{"formula": "GaAl4As5", "sg": "I-4", "case": "(100) surface, 4.5 Å film", "xc": "DFT-HSE06", "remark": "doubtful: the step to a band edge, which was taken from another method's bands, may not hold here", "calculated band gap [eV]": 0.55}
{"formula": "(0001)-oriented Fe3Sn surface", "sg": "P6_3/mmc, No. 194", "case": "4.3 Å thick film", "xc": "DFT-r2SCAN", "work function [eV]": 4.57}
{"formula": "(11-20)-oriented CsRbSnF6 surface", "sg": "P3m1, No. 156", "case": "12.4 Å thick film", "xc": "DFT-HSE06", "calculated smallest direct gap [eV]": 7.355}
{"formula": "Ge3Sn4Si", "sg": "Cm", "xc": "GFN1-xTB (tight binding)", "volume [Å³ per atom]": 28.0}